{"compound": "Ca2LaZn2Ga2", "space_group": "R-3m", "method": "r2SCAN+D3(BJ)", "density of states within about 0.2 eV of the Fermi level [states/eV per atom]": 0.442}
{"compound": "ScNbGe", "system": "(001) surface slab, roughly 7 angstroms thick, using the ordered phase's crystallographic axes, outermost scandium atoms replaced by arsenic", "method": "GGA-PBEsol", "density of states within about 0.2 eV of the Fermi level [states/eV per atom]": 0.324}
{"compound": "Cu2Ge", "space_group": "P4/nmm", "method": "WC", "density of states within about 0.2 eV of the Fermi level [states/eV per atom]": 0.337}
{"compound": "Sc4TiIn5", "space_group": "P4/mmm", "system": "(110) surface, 8.8 Å film", "method": "LDA", "density of states within about 0.2 eV of the Fermi level [states/eV per atom]": 1.129, "spin polarisation near the Fermi level [%]": 1.02, "largest spin moment on one atom [μB]": 0.353}
{"compound": "PtTe5", "space_group": "P2/m", "system": "(100) surface plane, slab thickness = 15.3 Å", "method": "HISS", "remark": "doubtful", "density of states within about 0.2 eV of the Fermi level [states/eV per atom]": 0.364}
{"compound": "MgSc4Zr", "space_group": "P4/mmm", "system": "(101) surface plane, slab thickness = 12.4 Å", "method": "r²SCAN", "density of states within about 0.2 eV of the Fermi level [states/eV per atom]": 1.429}
{"compound": "RuNiSi", "system": "(001) surface slab, roughly 10 angstroms thick, using the ordered phase's crystallographic axes, outermost nickel atoms replaced by palladium", "method": "GGA-PBEsol", "density of states within about 0.2 eV of the Fermi level [states/eV per atom]": 0.864}
{"compound": "Ni2CuSn4", "space_group": "R-3m", "system": "(10-11) surface plane, slab thickness = 3.6 Å", "method": "LDA", "density of states within about 0.2 eV of the Fermi level [states/eV per atom]": 0.669}
{"compound": "V11Ir", "space_group": "Immm", "system": "(001) surface, 12.5 Å film", "method": "vdW-DF-C09", "density of states within about 0.2 eV of the Fermi level [states/eV per atom]": 1.232}
{"compound": "WRhPt", "space_group": "I4mm", "system": "(100) surface, 6.9 Å film", "method": "LDA", "density of states within about 0.2 eV of the Fermi level [states/eV per atom]": 0.952}
{"compound": "Ba4Sr3Ca2", "space_group": "C2/m", "system": "(010) surface plane, slab thickness = 13.3 Å", "method": "optB88-vdW", "density of states within about 0.2 eV of the Fermi level [states/eV per atom]": 1.439}
{"compound": "Pd8AgZn2", "system": "(010) surface slab, approximately 10 Å thick, indexed in the unit cell of the ordered structure", "method": "HSE", "density of states within about 0.2 eV of the Fermi level [states/eV per atom]": 0.587}